H diffusion in bulk Ir
functional: DFT (PBEsol)
remark: the same calculation in r2SCAN missed its lab check
substitutional H energy relative to the most stable H site there: 0.99 eV
relative stability of the H interstitial (energy above the lowest-energy H state there): 0.00 eV